the Bi monomer at an A step (square microfacet) on Hf(0001) was studied in transition-state theory on r2SCAN+rVV10 with PBEsol's prefactor (remark: this method missed its lab check on barriers; the program warned about an electronic state; the slab's magnetism may be an artefact; the prefactor is assumed, and may be tenfold off), where its step-edge exchange rate per path for adatom descent at 25 °C equals 440 s⁻¹, its step-edge exchange rate per path for adatom descent at 100 °C equals 33000 s⁻¹, its step-edge exchange rate per path for adatom descent at 250 °C equals 4.6e+06 s⁻¹ and its step-edge exchange rate per path for adatom descent at 400 °C equals 7e+07 s⁻¹. an isolated In adatom at a close-packed step edge of Ta(110) was studied in transition-state theory on r2SCAN+rVV10 with PBEsol's prefactor (remark: this method missed its lab check on barriers; the program warned about an electronic state; the slab's magnetism may be an artefact; the prefactor is assumed, and may be tenfold off), where its step-edge exchange rate per path for adatom descent at 25 °C equals 2.2 s⁻¹, its step-edge exchange rate per path for adatom descent at 100 °C equals 520 s⁻¹, its step-edge exchange rate per path for adatom descent at 250 °C equals 260000 s⁻¹ and its step-edge exchange rate per path for adatom descent at 400 °C equals 8.1e+06 s⁻¹. a lone Au adatom on stepped Mg(0001) at the B step (triangular microfacet) was studied in transition-state theory on r2SCAN+rVV10 (remark: this method missed its lab check on barriers; the adatom is metastable, as it's lower once it enters or rearranges the surface; the prefactor is assumed, and may be tenfold off; only a scale, as the barrier is under 3 kT), where its step-edge exchange rate per path for adatom descent at 25 °C equals 7e+11 s⁻¹, its step-edge exchange rate per path for adatom descent at 100 °C equals 8.2e+11 s⁻¹, its step-edge exchange rate per path for adatom descent at 250 °C equals 9.7e+11 s⁻¹ and its step-edge exchange rate per path for adatom descent at 400 °C equals 1.1e+12 s⁻¹. Within transition-state theory on r2SCAN+rVV10, an isolated Ag adatom at a close-packed step edge of Au(100) (remark: this method missed its lab check on barriers; the prefactor is assumed, and may be tenfold off) is found to have a step-edge exchange rate per path for adatom descent at 25 °C of 850 s⁻¹, a step-edge exchange rate per path for adatom descent at 100 °C of 69000 s⁻¹, a step-edge exchange rate per path for adatom descent at 250 °C of 1e+07 s⁻¹ and a step-edge exchange rate per path for adatom descent at 400 °C of 1.7e+08 s⁻¹. Within transition-state theory on r2SCAN+rVV10, the Pt monomer at an A step (square microfacet) on Ir(111) (remark: this method missed its lab check on barriers; the prefactor is assumed, and may be tenfold off) is found to have a step-edge exchange rate per path for adatom descent at 25 °C of 0.52 s⁻¹, a step-edge exchange rate per path for adatom descent at 100 °C of 170 s⁻¹, a step-edge exchange rate per path for adatom descent at 250 °C of 130000 s⁻¹ and a step-edge exchange rate per path for adatom descent at 400 °C of 4.9e+06 s⁻¹. Within transition-state theory on r2SCAN+rVV10 with RPBE's prefactor, the Ag monomer at an A step (square microfacet) on Ni(111) (remark: this method missed its lab check on barriers; the prefactor is assumed, and may be tenfold off) is found to have a step-edge exchange rate per path for adatom descent at 25 °C of 0.11 s⁻¹, a step-edge exchange rate per path for adatom descent at 100 °C of 44 s⁻¹, a step-edge exchange rate per path for adatom descent at 250 °C of 41000 s⁻¹ and a step-edge exchange rate per path for adatom descent at 400 °C of 1.8e+06 s⁻¹. Within transition-state theory on RPBE with r2SCAN+rVV10's prefactor, the Fe monomer at an A step (square microfacet) on Ag(111) (remark: the same calculation in r2SCAN+rVV10 missed its lab check on barriers; the prefactor is assumed, and may be tenfold off) is found to have a step-edge exchange rate per path for adatom descent at 25 °C of 3.9e+09 s⁻¹, a step-edge exchange rate per path for adatom descent at 100 °C of 1.4e+10 s⁻¹ and a step-edge exchange rate per path for adatom descent at 250 °C of 5.8e+10 s⁻¹. Within transition-state theory on PBEsol with r2SCAN+rVV10's prefactor, a single Ta adatom at a B step (with a triangular microfacet) of Re(0001) (remark: the same calculation in r2SCAN+rVV10 missed its lab check on barriers; the prefactor is assumed, and may be tenfold off) is found to have a step-edge exchange rate per path for adatom descent at 25 °C of 0.00032 s⁻¹, a step-edge exchange rate per path for adatom descent at 100 °C of 0.47 s⁻¹, a step-edge exchange rate per path for adatom descent at 250 °C of 1900 s⁻¹ and a step-edge exchange rate per path for adatom descent at 400 °C of 190000 s⁻¹. a lone Bi adatom on stepped Ti(0001) at the B step (triangular microfacet) was studied in transition-state theory on RPBE with PBEsol's prefactor (remark: the same calculation in r2SCAN+rVV10 missed its lab check on barriers; the prefactor is assumed, and may be tenfold off), where its step-edge exchange rate per path for adatom descent at 25 °C equals 2.8e+10 s⁻¹. Within transition-state theory on PBEsol, a single Al adatom at a B step (with a triangular microfacet) of Pt(111) (remark: the same calculation in r2SCAN+rVV10 missed its lab check on barriers; the prefactor is assumed, and may be tenfold off) is found to have a step-edge exchange rate per path for adatom descent at 25 °C of 1.7e+06 s⁻¹, a step-edge exchange rate per path for adatom descent at 100 °C of 3.3e+07 s⁻¹, a step-edge exchange rate per path for adatom descent at 250 °C of 9.8e+08 s⁻¹ and a step-edge exchange rate per path for adatom descent at 400 °C of 6.4e+09 s⁻¹. Within transition-state theory on PBEsol with r2SCAN+rVV10's prefactor, a lone In adatom on stepped Al(111) at the B step (triangular microfacet) (remark: the same calculation in r2SCAN+rVV10 missed its lab check on barriers; the prefactor is assumed, and may be tenfold off) is found to have a step-edge exchange rate per path for adatom descent at 25 °C of 5.1e+09 s⁻¹, a step-edge exchange rate per path for adatom descent at 100 °C of 1.5e+10 s⁻¹ and a step-edge exchange rate per path for adatom descent at 250 °C of 5.1e+10 s⁻¹. a single Mo adatom at an A step (with a square microfacet) of Pd(111) was studied in transition-state theory on RPBE with PBEsol's prefactor (remark: the same calculation in r2SCAN+rVV10 missed its lab check on barriers; the adatom is metastable, as it's lower once it enters or rearranges the surface; functionals disagree on its spin; the slab's magnetism may be an artefact; the prefactor is assumed, and may be tenfold off), where its step-edge exchange rate per path for adatom descent at 25 °C equals 6e+07 s⁻¹, its step-edge exchange rate per path for adatom descent at 100 °C equals 5.7e+08 s⁻¹, its step-edge exchange rate per path for adatom descent at 250 °C equals 7.4e+09 s⁻¹ and its step-edge exchange rate per path for adatom descent at 400 °C equals 3.1e+10 s⁻¹. a single Ni adatom at an A step (with a square microfacet) of Rh(111) was studied in transition-state theory on r2SCAN+rVV10 with PBEsol's prefactor (remark: this method missed its lab check on barriers; the slab's magnetism may be an artefact; the prefactor is assumed, and may be tenfold off), where its step-edge exchange rate per path for adatom descent at 25 °C equals 1200 s⁻¹, its step-edge exchange rate per path for adatom descent at 100 °C equals 88000 s⁻¹, its step-edge exchange rate per path for adatom descent at 250 °C equals 1.2e+07 s⁻¹ and its step-edge exchange rate per path for adatom descent at 400 °C equals 1.8e+08 s⁻¹. a single Sn adatom at a B step (with a triangular microfacet) of Cu(111) was studied in transition-state theory on r2SCAN+rVV10 (remark: this method missed its lab check on barriers; the prefactor is assumed, and may be tenfold off; only a scale, as the barrier is under 3 kT), where its step-edge exchange rate per path for adatom descent at 100 °C equals 6.1e+10 s⁻¹, its step-edge exchange rate per path for adatom descent at 250 °C equals 1.4e+11 s⁻¹ and its step-edge exchange rate per path for adatom descent at 400 °C equals 2.2e+11 s⁻¹. Within transition-state theory on r2SCAN+rVV10, the Mo monomer at an A step (square microfacet) on Os(0001) (remark: this method missed its lab check on barriers; the prefactor is assumed, and may be tenfold off) is found to have a step-edge exchange rate per path for adatom descent at 25 °C of 1e-05 s⁻¹, a step-edge exchange rate per path for adatom descent at 100 °C of 0.034 s⁻¹, a step-edge exchange rate per path for adatom descent at 250 °C of 340 s⁻¹ and a step-edge exchange rate per path for adatom descent at 400 °C of 57000 s⁻¹. the Pd monomer at an A step (square microfacet) on Co(0001) was studied in transition-state theory on RPBE (remark: the same calculation in r2SCAN+rVV10 missed its lab check on barriers; the prefactor is assumed, and may be tenfold off), where its step-edge exchange rate per path for adatom descent at 25 °C equals 120000 s⁻¹, its step-edge exchange rate per path for adatom descent at 100 °C equals 3.2e+06 s⁻¹, its step-edge exchange rate per path for adatom descent at 250 °C equals 1.4e+08 s⁻¹ and its step-edge exchange rate per path for adatom descent at 400 °C equals 1.1e+09 s⁻¹.